According to PET-MAD, by classical dynamics, NaTlHgF₆ (space group I4mm, #107) (element: F, temperature: 800, vacancies: 0) has a log₁₀ of the fluorine tracer diffusion coefficient D* (or its upper limit) in the pristine crystal at 800 K, from MD with a universal interatomic potential of -4.97 cm²/s, a log₁₀ σ_ion of F (value or upper limit, 800 K, perfect crystal, uMLIP-MD) of 0.45 S/cm and an activation energy for F diffusion in the perfect crystal from MD with a universal potential of 0.26 eV.